Computed values

PBEsol ΔSCF on r²SCAN+rVV10 geometries gives a C atom (bonded to N and 3 C) of intact adsorbed Ta(NtBu)(NEt2)3 on β-Si₃N₄ (0001) surface without adsorbates (coverage = 0.67/nm2) (remark: its lab check passed, but had no case like this; the surface is metastable, as it has a lower form) a binding energy Eb of the carbon 1s level with respect to the vacuum level of the surface without adsorbates (calibrated to one measured line) of 291.93 eV.
PBEsol ΔSCF on r²SCAN+rVV10 geometries gives a C atom (bonded to 3 H and C; one of 2 alike) of intact adsorbed AlMe2(OiPr) on bare monoclinic-phase ZrO₂ (-111) substrate (coverage = 0.75/nm2) (remark: its lab check passed, but had no case like this) a binding energy Eb of the carbon 1s level with respect to the vacuum level of the surface without adsorbates (calibrated to one measured line) of 289.74 eV.
HSE06 ΔSCF on r²SCAN+rVV10 geometries gives a C atom (in C2H6InO; bonded to 3 H and O) of the adsorbed product of the step O-InMe2* + H2O2 → O-InMe(OMe)* + H2O (earlier: InMe3 binds at O-H and loses Me as CH4) on bixbyite (Ia-3) In₂O₃ with a hydroxylated (111) face carrying bridging OH at an areal density of 3.4 nm⁻² (coverage = 0.56/nm2) (remark: its lab check passed, but had no case like this; the product may have lower forms) a binding energy Eb of the carbon 1s level with respect to the vacuum level of the surface without adsorbates (calibrated to one measured line) of 290.51 eV.
r²SCAN ΔSCF on r²SCAN+rVV10 geometries gives a C atom (in C9H17N2Zr; bonded to 3 H and N; 1.6 Å above the adsorbate-free surface's top heavy atom) of the adsorbed product of the step ZrCp(NMe2)3 → Zr(C5H5)(NMe2)2* + NMe2* on bare monoclinic-phase HfO₂ (-111) substrate (coverage = 0.76/nm2) (remark: its lab check passed, but had no case like this; the product may have lower forms) a binding energy Eb of the carbon 1s level with respect to the vacuum level of the surface without adsorbates (calibrated to one measured line) of 291.07 eV.
HSE06 ΔSCF on r²SCAN+rVV10 geometries predicts that a C atom (in C4H10O2Si; bonded to 2 H, O and C; one of 2 alike) of the adsorbed product of the step O-H* + O-Si(OEt)3* → (O)2Si(OEt)2* + EtOH (earlier: Si(OEt)4 binds at O-H and loses OEt as EtOH) on hydroxylated α-Al2O3(0001), with 15.3 bridging OH per nm² (coverage 0.73 per nm²) (remark: its lab check passed, but had no case like this; the product may have lower forms) has a binding energy Eb of the carbon 1s level with respect to the vacuum level of the surface without adsorbates (calibrated to one measured line) of 291.17 eV.
r²SCAN ΔSCF on r²SCAN+rVV10 geometries predicts that a C atom (bonded to 3 H and Pt; C-Pt 2.14 Å) of intact adsorbed Pt(MeCp)Me3 on Ru(0001) with one hcp-bound O atom per four top-layer Ru atoms (2×2 periodicity) (coverage = 0.99/nm2) (remark: its lab check passed, but had no case like this; partly dissociated, with a bond stretched by over 18%) has a BE(C 1s) relative to the Fermi edge with single-line experimental calibration of 283.26 eV.